Simulation summary

DFT (r2SCAN) predicts that InAl3BSb5 (R3m) has a crystallographic density D_x of 4.762 g/cm³, a mean distance to the closest neighbouring atom of 2.582 angstrom, an a of 4.301 angstrom, a cell parameter along the c axis of 53.23 angstrom and a mean first-shell distance at the Sb site of 2.646 angstrom. r²SCAN+D3(BJ) gives C18H12N2Se2 (C2) a crystallographic density D_x of 1.848 g/cm³, a mean distance to the closest neighbouring atom of 1.193 angstrom, an a of 17.76 angstrom, a cell parameter along the b axis of 6.012 angstrom, a cell parameter along the c axis of 7.687 angstrom and an angle β between the conventional lattice vectors a and c of 114.9 degrees. DFT (r2SCAN) gives Y4AsSb2Se (#10) a crystallographic density D_x of 5.781 g/cm³, a mean distance to the closest neighbouring atom of 2.965 angstrom, an a of 7.343 angstrom, a cell parameter along the b axis of 4.241 angstrom, a cell parameter along the c axis of 7.362 angstrom and an angle β between the conventional lattice vectors a and c of 109.4 degrees. DFT (r2SCAN) predicts that NbNO5 (#129) has a crystallographic density D_x of 4.138 g/cm³, a mean distance to the closest neighbouring atom of 1.490 angstrom, an a of 6.158 angstrom, a cell parameter along the c axis of 3.955 angstrom and an average distance from the N site to its 4 nearest neighbors of 1.358 angstrom. DFT (r2SCAN) predicts that SrCu3Ge4O12 (#204) has a crystallographic density D_x of 6.569 g/cm³, a mean distance to the closest neighbouring atom of 1.957 angstrom, an a of 7.272 angstrom and an average distance from the Ge site to its 6 nearest neighbors of 1.915 angstrom. DFT (r2SCAN) predicts that Nb3Ni4 (#139) has a crystallographic density D_x of 8.838 g/cm³, a mean distance to the closest neighbouring atom of 2.583 angstrom, an a of 3.156 angstrom, a cell parameter along the c axis of 19.38 angstrom and a mean first-shell distance at the Nb site of 2.804 angstrom. DFT (PBEsol) gives CrNi3 (#59) a crystallographic density D_x of 9.063 g/cm³, a mean distance to the closest neighbouring atom of 2.421 angstrom, an a of 4.030 angstrom, a cell parameter along the b axis of 4.843 angstrom, a cell parameter along the c axis of 4.282 angstrom and an average distance from the Ni site to its 12 nearest neighbors of 2.455 angstrom. DFT (PBEsol) gives CoPt3Ni3 (#44) a crystallographic density D_x of 15.44 g/cm³, a mean distance to the closest neighbouring atom of 2.495 angstrom, an a of 2.651 angstrom, a cell parameter along the b axis of 3.579 angstrom, a cell parameter along the c axis of 18.59 angstrom and a mean first-shell distance at the Pt site of 2.639 angstrom. DFT (r2SCAN) gives VPd3 (Pm-3m) (+0.5% biaxial strain in the (001) plane) a crystallographic density D_x of 10.49 g/cm³, a mean distance to the closest neighbouring atom of 2.742 angstrom, a d_min(V–first shell) of 2.742 angstrom and a maximum first-shell bond length around vanadium of 2.755 angstrom. DFT (PBEsol) predicts that Ni7Pd2 (#162) has a crystallographic density D_x of 10.05 g/cm³, a mean distance to the closest neighbouring atom of 2.457 angstrom, an a of 4.404 angstrom, a cell parameter along the c axis of 6.136 angstrom and an average distance from the Pd site to its 12 nearest neighbors of 2.556 angstrom. DFT (PBEsol) predicts that ordered Ge2Se2.5S0.5 (#12) has a crystallographic density D_x of 5.488 g/cm³, a mean distance to the closest neighbouring atom of 2.556 angstrom, an a of 16.14 angstrom, a cell parameter along the b axis of 3.645 angstrom, a cell parameter along the c axis of 7.572 angstrom and an angle β between the conventional lattice vectors a and c of 102.9 degrees. rev-vdW-DF2 predicts that SnS (#31) has a crystallographic density D_x of 5.027 g/cm³, a mean distance to the closest neighbouring atom of 2.765 angstrom, an a of 4.119 angstrom, a cell parameter along the b axis of 5.868 angstrom, a cell parameter along the c axis of 4.121 angstrom and a minimum distance from Sn to any other atom of 2.765 angstrom. Experiment gives SnS (herzenbergite, Pnma) a density of 5.197 g/cm³ (calculated from cell, X-ray).